First-principles data

We ran PET-OMat-S (machine-learned potential) on a neutral Sb vacancy in BaPtSb (space group P-6m2) (24-atom cell, from the pure elements) and found that its formation energy E_f is 2.4 eV.
When the neutral point defect Va_Nb in ordered LiTa0.5Nb0.5O3 (space group R3) (supercell size: 40 atoms, reference: pure elements) is calculated with DFT (r2SCAN), the formation energy E_f is 18.4 eV.
We ran r2SCAN+rVV10 on the neutral point defect Va_P (site 3 of 6) in ordered Al0.625In0.125Ga0.25P0.75As0.25 (space group P1) (supercell size: 32 atoms, reference: pure elements) (remark: doubtful: it includes the strain energy of another functional's geometry) and found that its formation energy E_f is 4.4 eV.
We ran SevenNet-0+D3(BJ) (machine-learned potential) on the neutral point defect Va_Te (next to 1 Hf and 5 Te) in HfTe5 (space group Cmcm) (supercell size: 36 atoms, chemical potential limit: Te-rich) and found that its formation energy E_f is 0.7 eV.
When a neutral H interstitial in MoAl12 (space group Im-3) (26-atom cell, Mo-rich) is calculated with DFT (PBEsol) (remark: doubtful), the formation energy E_f is 0.3 eV.
We ran DFT (r2SCAN) on the neutral point defect B_i in ZrCuSi2 (space group P4/nmm) (biaxial ε∥ = -1%, (001) plane in the ordered lattice's basis, cell size 32 atoms, μi at pure-element values) and found that its formation energy E_f is 0.6 eV.
When a neutral In-on-Sb antisite in SbIn2As3 (space group P-6m2) (24-atom cell, from the pure elements) is calculated with MACE-MPA-0 (machine-learned potential), the formation energy E_f is -0.3 eV.
We ran DFT (PBEsol) on the neutral point defect Va_Te (next to 1 Mo and 2 Re) in MoReS2Te2 (space group Imm2) (supercell size: 24 atoms, reference: pure elements) and found that its formation energy E_f is 2.4 eV.
We ran SevenNet-l3i5 (machine-learned potential) on the neutral point defect Li_i in wurtzite MgTe (space group P6_3mc) (supercell size: 36 atoms, chemical potential limit: Te-rich) and found that its formation energy E_f is -0.5 eV.
We ran DFT (r2SCAN) on the neutral point defect Se_Te in ordered PbSe0.75Te0.25 (space group R-3m) (supercell size: 32 atoms, reference: pure elements) (remark: doubtful: it includes the strain energy of another functional's geometry) and found that its formation energy E_f is -0.4 eV.
When the neutral point defect Te_i in NbWS2Te2 (space group P-6m2) (supercell size: 24 atoms, reference: pure elements) is calculated with optB88-vdW (remark: doubtful: it includes the strain energy of another functional's geometry), the formation energy E_f is 4.6 eV.
We ran SevenNet-0 (machine-learned potential) on a neutral Al-on-Ni antisite (14-fold site) in IrCo2Ni3Al6 (space group I4/mmm) (24-atom cell, from the pure elements) and found that its formation energy E_f is 0.7 eV.